Computed values

Compound, Symmetry, Case, Functional, Remark, Result
NiAl, Pm-3m, "N_Ni–O_Ni defect pair, with both N and O off-center,, CsCl type structure, 108-site supercell, 2.43 Å apart, on lattice sites 2.86 Å apart, sharing 2 host neighbours, N beside 1 Ni and 4 Al, O beside 4 Al", RPBE on rescaled r2SCAN geometries, "not checked against measurements; may include binding to the vacancies beside the guests; the interaction reaches far, so further shells and periodic images may matter", binding energy E_b (positive values indicate an attractive interaction) 0.601 eV
Pt, Fm-3m, "in shear on (111) along [1-10], other stresses relaxed", RPBE, "the same calculation in r2SCAN missed its lab check; so low a stress is rough, and there may be a later peak; sensitive to the electronic smearing", "τ_ideal (true shear stress, first peak) 1.42 GPa"
gas-phase dissociation InMe2(SiH3) → InMe2 + SiH3, -, -, B2GP-PLYP-D3(BJ)//ωB97X-D3(BJ), not checked against measurements, BDE(0 K) 2.65 eV
a-InGaZnO4 at a low density of 5.24 g/cm³, -, "In atom (bonded to 6 O; 3.89 Å from the defect) at interstitial H (charge +1; as a hydroxyl; nearest metals Zn at 2.5 Å, Zn at 2.5 Å, In at 2.8 Å, In at 2.8 Å and Ga at 2.9 Å)", HSE06 on r2SCAN geometries, "such values missed their lab check, which had only other elements; a learned potential made the glass; includes a lasting rearrangement of the glass", C_Q (e²qQ/h) of ¹¹⁵In -227 MHz
gas-phase ion-pair formation e⁻ + HfCl4(SMe2) → HfCl4⁻ + Me2S⁺ + e⁻, -, -, B2GP-PLYP-D3(BJ)//ωB97X-D3(BJ), not checked against measurements, thermochemical onset at 0 K 8.34 eV
(31-41) twin boundary in zirconium with the hexagonal close-packed structure, -, -, RPBE, not checked against measurements; a lower structure may exist; may depend on the cell's size; the boundary is a wide layer, separation work 2.63 J m-2
Al(N(CH3)2)(acac) adsorbed on Al/Ir-terminated IrAl(110), -, acac: acetylacetonate, rev-vdW-DF2, -, Al–N bond length in the adsorbate 1.93 angstrom; C–N bond length in the adsorbate 1.48 angstrom
isolated slab with 5 metal-atom layers built from bulk non-polar Pbcn ZrO2 in the (001) orientation, -, "indexed on a 5.0 × 5.6 × 5.2 Å cell, bare", r2SCAN on r2SCAN+rVV10 geometries, not checked against measurements, energy of the parent bulk crystal relative to the bulk monoclinic (P21/c) phase 125.9 meV per cation
silicon-rich hydrogenated amorphous silicon nitride (SiN:H) with 13% H (modelled as Si52N56H16), -, "one H2O molecule, at one cell's lowest site, centred 2.13 Å from the nearest atom of the undisturbed glass, closest contact H to H 1.71 Å", r2SCAN on r2SCAN+rVV10 geometries, "not checked against measurements; the glass is a bond-switching model; for the intact gas, which may also react with the glass", "insertion energy (from the gas phase, negative when bound) -0.52 eV"
the aqueous reaction HCl + Si(OH)3(SiH3) → SiCl(OH)3 + SiH4, -, "undissociated molecules at 1 mol/L in pure water, no explicit solvent", ωB97M-V/C-PCM//B3LYP-D4, checked against only a few measurements, Δ_rG(25 °C) -118.4 kJ/mol
gas-phase reaction Si(OEt)4 → Si(OH)(OEt)3 + C2H4, -, -, transition-state theory on PBE0-D3(BJ), not checked against measurements, lg(k∞/s⁻¹) at T = 200 °C -14.6; lg(k∞/s⁻¹) at T = 300 °C -9.5; lg(k∞/s⁻¹) at T = 400 °C -5.9
gaseous LaCl2(NCMe), -, name: (acetonitrile)dichlorolanthanum, ωB97M-V//ωB97X-D3(BJ), not checked against measurements, adiabatic ionisation energy 5.31 eV